Simulation summary

## monoclinic La2Cu2Ge (C2/m, #12)
DFT-r2SCAN results
shear modulus μ: 24.1 GPa
Young modulus: 63.5 GPa
Poisson ratio: 0.32
mass per unit volume: 6.72 g/cm^3
bulk modulus: 55.4 GPa
elastic anisotropy index Aᵁ: 0.48

## tetragonal CaY4Pd5 (P4/mmm, #123)
DFT-r2SCAN results
shear modulus μ: 32.1 GPa
Young modulus: 85.2 GPa
Poisson ratio: 0.33
mass per unit volume: 7.15 g/cm^3
bulk modulus: 82.9 GPa
elastic anisotropy index Aᵁ: 0.10

## Ba5Ga4Te4S7 (Imm2)
r²SCAN+rVV10 results
shear modulus μ: 18.5 GPa
Young modulus: 48.0 GPa
Poisson ratio: 0.30
mass per unit volume: 4.79 g/cm^3
bulk modulus: 38.7 GPa
elastic anisotropy index Aᵁ: 1.0

## Ca2Au2Ga3 (C2/m)
DFT-r2SCAN results
shear modulus μ: 30.7 GPa
Young modulus: 80.3 GPa
Poisson ratio: 0.31
mass per unit volume: 7.89 g/cm^3
bulk modulus: 69.5 GPa
elastic anisotropy index Aᵁ: 0.32

## trigonal CaMg3Zn8 (P3m1, #156)
DFT-r2SCAN results
shear modulus μ: 36.8 GPa
Young modulus: 93.7 GPa
Poisson ratio: 0.27
mass per unit volume: 5.21 g/cm^3
bulk modulus: 68.5 GPa
elastic anisotropy index Aᵁ: 0.17

## monoclinic CsHSeO4 (P21/c, #14)
DFT-r2SCAN results
shear modulus μ: 8.0 GPa
Young modulus: 20.5 GPa
Poisson ratio: 0.29
mass per unit volume: 3.72 g/cm^3
bulk modulus: 15.5 GPa
elastic anisotropy index Aᵁ: 0.87

## orthorhombic Ba4Sn3O10 (Cmce, #64)
DFT-r2SCAN results
shear modulus μ: 38.2 GPa
Young modulus: 100 GPa
Poisson ratio: 0.31
mass per unit volume: 6.37 g/cm^3
bulk modulus: 87.4 GPa
elastic anisotropy index Aᵁ: 0.33

## orthorhombic ScZrAg (Cmcm, #63)
DFT-r2SCAN results
shear modulus μ: 28.3 GPa
Young modulus: 76.4 GPa
Poisson ratio: 0.35
mass per unit volume: 6.41 g/cm^3
bulk modulus: 85.3 GPa
elastic anisotropy index Aᵁ: 0.90

## C12H8Hg2I4N6 (P-1)
r²SCAN+rVV10 results
shear modulus μ: 5.7 GPa
Young modulus: 14.6 GPa
Poisson ratio: 0.29
mass per unit volume: 3.88 g/cm^3
bulk modulus: 11.3 GPa
elastic anisotropy index Aᵁ: 1.8

## trigonal YCuTe2 (P3m1, #156)
r²SCAN+rVV10 results
shear modulus μ: 26.7 GPa
Young modulus: 69.3 GPa
Poisson ratio: 0.30
mass per unit volume: 6.10 g/cm^3
bulk modulus: 57.2 GPa
elastic anisotropy index Aᵁ: 0.56

## tetragonal WNiPt2 (I4/mmm, #139)
DFT-r2SCAN results
shear modulus μ: 124 GPa
Young modulus: 328 GPa
Poisson ratio: 0.32
mass per unit volume: 18.7 g/cm^3
bulk modulus: 301 GPa
elastic anisotropy index Aᵁ: 0.84

## HfNbCoSi2 (C2/m)
DFT-r2SCAN results
shear modulus μ: 115 GPa
Young modulus: 288 GPa
Poisson ratio: 0.25
mass per unit volume: 8.68 g/cm^3
bulk modulus: 188 GPa
elastic anisotropy index Aᵁ: 0.21

## tetragonal ScZr3Pd4 (I4/mmm, #139)
DFT-r2SCAN results
shear modulus μ: 28.3 GPa
Young modulus: 79.3 GPa
Poisson ratio: 0.40
mass per unit volume: 8.38 g/cm^3
bulk modulus: 137 GPa
elastic anisotropy index Aᵁ: 0.60

## monoclinic AgNb2Se4S2 (C2/m, #12)
r²SCAN+rVV10 results
shear modulus μ: 19.1 GPa
Young modulus: 49.3 GPa
Poisson ratio: 0.29
mass per unit volume: 5.73 g/cm^3
bulk modulus: 32.0 GPa
elastic anisotropy index Aᵁ: 4.6

## rhombohedral Rb4PbBr6 (R-3c, #167)
r²SCAN+rVV10 results
shear modulus μ: 8.6 GPa
Young modulus: 21.8 GPa
Poisson ratio: 0.27
mass per unit volume: 4.15 g/cm^3
bulk modulus: 15.5 GPa
elastic anisotropy index Aᵁ: 0.27

## Cr2Pd4Au3 (C2/m)
DFT-r2SCAN results
shear modulus μ: 53.1 GPa
Young modulus: 143 GPa
Poisson ratio: 0.35
mass per unit volume: 13.1 g/cm^3
bulk modulus: 157 GPa
elastic anisotropy index Aᵁ: 0.92

## hexagonal Gd2Ni12As7 (P-6, #174)
DFT-r2SCAN results
shear modulus μ: 52.9 GPa
Young modulus: 143 GPa
Poisson ratio: 0.35
mass per unit volume: 8.94 g/cm^3
bulk modulus: 157 GPa
elastic anisotropy index Aᵁ: 0.07

## triclinic BiHP4O12 (P-1, #2)
DFT-r2SCAN results
shear modulus μ: 28.7 GPa
Young modulus: 67.9 GPa
Poisson ratio: 0.18
mass per unit volume: 3.81 g/cm^3
bulk modulus: 30.4 GPa
elastic anisotropy index Aᵁ: 1.6

## RbCeSe2 (R-3m)
r²SCAN+rVV10 results
shear modulus μ: 21.6 GPa
Young modulus: 54.3 GPa
Poisson ratio: 0.25
mass per unit volume: 4.84 g/cm^3
bulk modulus: 36.8 GPa
elastic anisotropy index Aᵁ: 0.76

## monoclinic Ca4PdN (C2/c, #15)
DFT-r2SCAN results
shear modulus μ: 21.1 GPa
Young modulus: 54.1 GPa
Poisson ratio: 0.28
mass per unit volume: 3.07 g/cm^3
bulk modulus: 41.0 GPa
elastic anisotropy index Aᵁ: 0.54

## cordylite (NaBaCe2(CO3)4F)
r²SCAN+U results
shear modulus μ: 34.7 GPa
Young modulus: 91.4 GPa
Poisson ratio: 0.32
mass per unit volume: 4.50 g/cm^3
bulk modulus: 82.1 GPa
elastic anisotropy index Aᵁ: 0.60

## tetragonal Ti4Nb3Bi (P4/mmm, #123)
DFT-r2SCAN results
shear modulus μ: 41.4 GPa
Young modulus: 111 GPa
Poisson ratio: 0.35
mass per unit volume: 7.69 g/cm^3
bulk modulus: 120 GPa
elastic anisotropy index Aᵁ: 0.56

## orthorhombic SrMg5Ga2 (Immm, #71)
DFT-r2SCAN results
shear modulus μ: 26.3 GPa
Young modulus: 65.0 GPa
Poisson ratio: 0.24
mass per unit volume: 3.01 g/cm^3
bulk modulus: 41.0 GPa
elastic anisotropy index Aᵁ: 1.4

## CaSc2Pd4Ge4 (Immm)
DFT-r2SCAN results
shear modulus μ: 63.8 GPa
Young modulus: 163 GPa
Poisson ratio: 0.28
mass per unit volume: 7.25 g/cm^3
bulk modulus: 121 GPa
elastic anisotropy index Aᵁ: 0.12

## hexagonal Zr5TiIn3 (P63/mcm, #193)
DFT-r2SCAN results
shear modulus μ: 51.2 GPa
Young modulus: 132 GPa
Poisson ratio: 0.29
mass per unit volume: 7.13 g/cm^3
bulk modulus: 103 GPa
elastic anisotropy index Aᵁ: 0.33

## rhombohedral Ba6Lu2W3O18 (R-3m, #166)
DFT-r2SCAN results
shear modulus μ: 63.9 GPa
Young modulus: 163 GPa
Poisson ratio: 0.28
mass per unit volume: 7.91 g/cm^3
bulk modulus: 122 GPa
elastic anisotropy index Aᵁ: 0.23

## cubic Ni6GaGe (Fm-3m, #225)
DFT-r2SCAN results
shear modulus μ: 99.4 GPa
Young modulus: 257 GPa
Poisson ratio: 0.29
mass per unit volume: 9.29 g/cm^3
bulk modulus: 209 GPa
elastic anisotropy index Aᵁ: 0.40

## orthorhombic CuP4S3I (Cmce, #64)
r²SCAN+rVV10 results
shear modulus μ: 9.5 GPa
Young modulus: 23.6 GPa
Poisson ratio: 0.24
mass per unit volume: 3.14 g/cm^3
bulk modulus: 15.1 GPa
elastic anisotropy index Aᵁ: 0.72

## tetragonal NiPtSi2 (P4mm, #99)
DFT-r2SCAN results
shear modulus μ: 79.2 GPa
Young modulus: 208 GPa
Poisson ratio: 0.31
mass per unit volume: 9.86 g/cm^3
bulk modulus: 180 GPa
elastic anisotropy index Aᵁ: 1.9

## tetragonal Ge3O4 (P42/mbc, #135)
DFT-r2SCAN results
shear modulus μ: 31.5 GPa
Young modulus: 84.3 GPa
Poisson ratio: 0.34
mass per unit volume: 5.13 g/cm^3
bulk modulus: 85.9 GPa
elastic anisotropy index Aᵁ: 7.9

## monoclinic Y2GeS5 (P21/c, #14)
DFT-r2SCAN results
shear modulus μ: 26.2 GPa
Young modulus: 69.4 GPa
Poisson ratio: 0.33
mass per unit volume: 3.96 g/cm^3
bulk modulus: 65.5 GPa
elastic anisotropy index Aᵁ: 1.9

## trigonal BaSbAsO6 (P312, #149)
DFT-r2SCAN results
shear modulus μ: 49.1 GPa
Young modulus: 128 GPa
Poisson ratio: 0.30
mass per unit volume: 5.40 g/cm^3
bulk modulus: 100 GPa
elastic anisotropy index Aᵁ: 1.3